DFT results

r2SCAN+rVV10 run on ScGeS3 (#162) finished: density = 3.23 g/cm³, energy above competing phases = 56 meV/atom, cohesive energy = 4.73 eV/atom
r2SCAN+U run on NiMnAl2O6 (#146) finished: density = 4.87 g/cm³, energy above competing phases = 53 meV/atom
r2SCAN run on Sc3ZnB4 (Pmmm) finished: density = 4.17 g/cm³, energy above competing phases = 32 meV/atom, cohesive energy = 5.54 eV/atom, states at Fermi level = 0.41 per eV per atom
r2SCAN run on GdTaO3 (#46) finished: density = 9.91 g/cm³, cohesive energy = 7.33 eV/atom
r2SCAN run on CoNi2Pd (P4/mmm) finished: density = 9.86 g/cm³, energy above competing phases = 63 meV/atom, cohesive energy = 4.47 eV/atom, states at Fermi level = 1.00 per eV per atom
r2SCAN run on BaSrBiInO6 (P21) finished: density = 7.27 g/cm³, energy above competing phases = 9 meV/atom, cohesive energy = 4.69 eV/atom
r2SCAN run on bcc Zn finished: density = 7.52 g/cm³, cohesive energy = 1.36 eV/atom, states at Fermi level = 0.299 per eV per atom [lab value: Zn (hexagonal close-packed, P63/mmc): density 7.14 g/cm³; Zn (phase not stated): cohesive energy 31.4 kcal/mol (latent heat of vaporization)]
r2SCAN+rVV10 run on CsKSn2Sb2 (P3m1) finished: density = 4.72 g/cm³, energy above competing phases = 0 meV/atom, cohesive energy = 2.81 eV/atom